Calculated properties

| compound | symmetry | case | functional | result |
|---|---|---|---|---|
| Mo2Rh5Pt | Amm2, no. 38 | - | r²SCAN | ε2^inter(0.5 eV) 88; ε2^inter(0.75 eV) 62; ε2^inter(1 eV) 51; ε2^inter(1.25 eV) 48; ε2^inter(1.5 eV) 50; ε2^inter(2 eV) 53 |
| HfTi2C3 | P-3m1, no. 164 | - | r²SCAN | bare conduction-electron plasma energy Ep 3.78 eV; lowest plasmon frequency 11.06 eV; absorptance averaged over the solar spectrum in the opaque limit 50 %; light transmittance τv of a 10 nm layer 29 %; hyperbolic bandwidth 0.00 eV; mean ε2 over 800–2500 nm (interband only, no Drude term) 26 |
| Y2Co2SnSiC | Cm, no. 8 | - | r²SCAN | elastic constant C46 6.5 GPa |
| NiRuZnGa | Pmmm, no. 47 | - | r²SCAN | real part ε1 of the complex permittivity for 633 nm light 0.14; imaginary part of the dielectric function at 633 nm 20 |
| SrMgRhSn2 | P4/nmm, no. 129 | Mössbauer hyperfine parameters of 119Sn | r²SCAN | ⟨δ⟩ relative to CaSnO3 or SnO2 1.82 mm/s |
| Cs3Mo4O4(PO4)3 | P1, no. 1 | - | r2SCAN+U | average QTAIM atomic volume of Cs 38.4 Å³; average QTAIM atomic volume of Mo 12.0 Å³; average QTAIM atomic volume of P 2.9 Å³; average QTAIM atomic volume of O 16.2 Å³ |
| Y3Ir2Ge3 | Cmcm | - | r²SCAN | average QTAIM atomic volume of Y 15.4 Å³; average QTAIM atomic volume of Ir 25.5 Å³; average QTAIM atomic volume of Ge 21.3 Å³ |
| Sc2Rh5SnB2 | P4/mbm | - | r²SCAN | average QTAIM atomic volume of Sc 10.0 Å³; average QTAIM atomic volume of Rh 17.2 Å³; average QTAIM atomic volume of Sn 16.2 Å³; average QTAIM atomic volume of B 7.9 Å³ |
| KTP-type KSnO(AsO4) | - | - | r2SCAN+SOC | r²SCAN energy gap with spin-orbit interaction 3.16 eV |
| Ga2GeO4 | Ama2, no. 40 | - | r²SCAN | bulk modulus B0 52 GPa |
| Tb3Au3Sb4 | I-43d, no. 220 | - | r²SCAN | Bader partial charge averaged over Tb sites 1.70 e; Bader partial charge averaged over Au sites -1.15 e; Bader partial charge averaged over Sb sites -0.41 e |
| Rb2CuICl3 | Aea2, no. 41 | - | r2SCAN+rVV10 | hull distance 13 meV/atom; atomization energy per atom 3.12 eV atom⁻¹; theoretical density 3.63 g/cm3; formation energy with SOC -1.523 eV atom⁻¹ |
| Zr5Ge2Sb | I4/mcm, no. 140 | - | r²SCAN | intraband plasma frequency 2.35 eV; vF,rms 2.28 ×10⁵ m/s; bulk resistivity × electron mean free path 22.2 ×10⁻¹⁶ Ω m²; smallest principal plasma frequency 2.02 eV; largest intraband plasma frequency 2.49 eV; best-axis ρλ 20.1 ×10⁻¹⁶ Ω m² |
| SrAu2InAl | P4/nmm | - | r²SCAN | DOS(EF) 0.43 per eV per atom |
| Nb3Mo(PO4)6 | R3 | - | r2SCAN+U | average QTAIM atomic volume of Nb 8.8 Å³; average QTAIM atomic volume of Mo 12.4 Å³; average QTAIM atomic volume of P 2.8 Å³; average QTAIM atomic volume of O 16.4 Å³ |
| KCdPuCl6 | P-31c, no. 163 | - | r2SCAN+rVV10 | shortest Cd–Cl bond length 2.63 Å; shortest Pu–Cl bond length 2.73 Å; shortest K–Cl bond length 3.09 Å |